Calculated properties

When Rb$_{3}$TbAc$_{2}$Se$_{6}$ [C2/m] is calculated with r2SCAN+rVV10, the nearest neighbours (Tb–Se) is 2.93 Å, the nearest neighbours (Ac–Se) is 3.11 Å and the nearest neighbours (Rb–Se) is 3.42 Å.

We ran r²SCAN on PtCu$_{2}$Au [P4/mmm] and found that its nearest neighbours (Pt–Cu) is 2.62 Å and its nearest neighbours (Cu–Au) is 2.70 Å.

When NiBi$_{3}$ [Pnma] is calculated with r2SCAN+rVV10, the nearest neighbours (Ni–Ni) is 2.64 Å and the nearest neighbours (Ni–Bi) is 2.69 Å.

We ran r²SCAN on Ni2In-type calcium fluoride and found that its nearest neighbours (Ca–F) is 2.23 Å.

We ran r²SCAN on La2Mn2Fe15 [R-3m] and found that its nearest neighbours (Fe–Fe) is 2.48 Å, its nearest neighbours (Mn–Mn) is 2.54 Å and its nearest neighbours (La–Mn) is 3.06 Å.

We ran r²SCAN on Tb$_{5}$Mg$_{24}$ [I-43m] and found that its nearest neighbours (Mg–Mg) is 2.86 Å and its nearest neighbours (Tb–Mg) is 3.23 Å.

We ran r²SCAN on Cu$_{2}$CoSe$_{4}$ [C2/m] and found that its nearest neighbours (Co–Se) is 2.40 Å and its nearest neighbours (Cu–Se) is 2.44 Å.

We ran r2SCAN+U on Cl1 Cu1 Er1 O6 Te2 [P21/c] and found that its nearest neighbours (Te–O) is 1.87 Å, its nearest neighbours (Cu–O) is 1.91 Å, its nearest neighbours (Er–O) is 2.28 Å and its nearest neighbours (Cu–Cl) is 2.67 Å.

We ran r2SCAN+rVV10 on Ag$_{3}$MnSe$_{4}$ [I-42m] and found that its nearest neighbours (Mn–Se) is 2.34 Å and its nearest neighbours (Ag–Se) is 2.59 Å.

We ran r²SCAN on MnFe$_{5}$Pt$_{6}$ [Cmmm] and found that its nearest neighbours (Fe–Pt) is 2.64 Å and its nearest neighbours (Mn–Pt) is 2.68 Å.

We ran r²SCAN on Ti$_{6}$NbZn$_{5}$ [Cmmm] and found that its nearest neighbours (Ti–Zn) is 2.68 Å and its nearest neighbours (Ti–Nb) is 2.73 Å.

We ran r²SCAN on magnesium tetraphosphide [P2$_{1}$/c] and found that its nearest neighbours (P–P) is 2.18 Å and its nearest neighbours (Mg–P) is 2.62 Å.

We ran r²SCAN on Ca3Pt2Au [Cmmm] and found that its nearest neighbours (Ca–Pt) is 3.00 Å and its nearest neighbours (Ca–Au) is 3.05 Å.

When Ta$_{3}$Ru$_{2}$Pt [Pmma] is calculated with r²SCAN, the nearest neighbours (Ta–Ru) is 2.66 Å and the nearest neighbours (Ta–Pt) is 2.70 Å.

When CaPd$_{4}$In$_{2}$Sn [R-3m] is calculated with r²SCAN, the nearest neighbours (Pd–Sn) is 2.67 Å, the nearest neighbours (Pd–In) is 2.80 Å and the nearest neighbours (Ca–Pd) is 2.96 Å.

When LiCmCu$_{2}$P$_{2}$ [P-3m1] is calculated with r²SCAN, the nearest neighbours (Cu–P) is 2.35 Å, the nearest neighbours (Li–Cu) is 2.54 Å and the nearest neighbours (Cm–P) is 2.91 Å.

We ran r2SCAN+rVV10 on Cs$_{5}$AuP$_{2}$ [P6$_{3}$/mmc] and found that its nearest neighbours (Au–P) is 2.40 Å, its nearest neighbours (Cs–P) is 3.45 Å and its nearest neighbours (Cs–Au) is 3.52 Å.

When Na$_{3}$TlCl$_{4}$ [Pmmm] is calculated with r2SCAN+rVV10, the nearest neighbours (Na–Cl) is 2.71 Å and the nearest neighbours (Tl–Cl) is 2.96 Å.

We ran r2SCAN+rVV10 on C12H9CoO4 [C2/c] and found that its nearest neighbours (H–C) is 1.08 Å, its nearest neighbours (H–O) is 1.21 Å, its nearest neighbours (C–O) is 1.23 Å, its nearest neighbours (C–C) is 1.42 Å and its nearest neighbours (Co–C) is 2.01 Å.

We ran r²SCAN on Sr$_{2}$As$_{2}$S$_{5}$ [Pca2$_{1}$] and found that its nearest neighbours (As–S) is 2.20 Å and its nearest neighbours (Sr–S) is 3.03 Å.

We ran r²SCAN on YbPt [Pnma] and found that its nearest neighbours (Pt–Pt) is 2.81 Å and its nearest neighbours (Yb–Pt) is 2.90 Å.

When RbAgI2 [Cmcm] is calculated with r2SCAN+rVV10, the nearest neighbours (Ag–I) is 2.80 Å and the nearest neighbours (Rb–I) is 3.64 Å.

When Li$_{6}$Sn$_{4}$O$_{11}$ [P-1] is calculated with r²SCAN, the nearest neighbours (Li–O) is 1.95 Å and the nearest neighbours (Sn–O) is 2.03 Å.

We ran r2SCAN+U on Ni$_{5}$O$_{8}$ [Imm2] and found that its nearest neighbours (Ni–O) is 1.83 Å.

When ordered Hf$_{0.5}$Ti$_{0.5}$Zn$_{3}$ [P-6m2] is calculated with r²SCAN, the nearest neighbours (Zn–Zn) is 2.68 Å, the nearest neighbours (Ti–Zn) is 2.72 Å and the nearest neighbours (Hf–Zn) is 2.76 Å.

When TlNp$_{6}$O$_{18}$ [P1] is calculated with r2SCAN+U, the nearest neighbours (Np–O) is 1.87 Å and the nearest neighbours (Tl–O) is 2.72 Å.

When C$_{16}$H$_{16}$N$_{2}$O$_{2}$S$_{2}$ [C2/c] is calculated with r2SCAN+rVV10, the nearest neighbours (C–H) is 1.08 Å, the nearest neighbours (C–O) is 1.21 Å, the nearest neighbours (C–N) is 1.35 Å, the nearest neighbours (C–C) is 1.39 Å and the nearest neighbours (C–S) is 1.84 Å.

We ran r2SCAN+rVV10 on RhTh$_{2}$I$_{2}$ [C2/m] and found that its nearest neighbours (Rh–Th) is 2.83 Å and its nearest neighbours (Th–I) is 3.34 Å.

When Rb$_{3}$Np$_{2}$HfS$_{6}$ [C2/m] is calculated with r2SCAN+rVV10, the nearest neighbours (Hf–S) is 2.61 Å, the nearest neighbours (Np–S) is 2.81 Å and the nearest neighbours (Rb–S) is 3.23 Å.

When Cs4CaZn3F12 [R-3m] is calculated with r²SCAN, the nearest neighbours (Zn–F) is 2.01 Å, the nearest neighbours (Ca–F) is 2.27 Å and the nearest neighbours (Cs–F) is 3.04 Å.

When PtSnO$_{4}$ [Cmmm] is calculated with r²SCAN, the nearest neighbours (Pt–O) is 1.99 Å and the nearest neighbours (Sn–O) is 2.05 Å.

We ran r²SCAN on Nb3CrB7 [Cmcm] and found that its nearest neighbours (B–B) is 1.71 Å, its nearest neighbours (Cr–B) is 2.16 Å and its nearest neighbours (Nb–B) is 2.38 Å.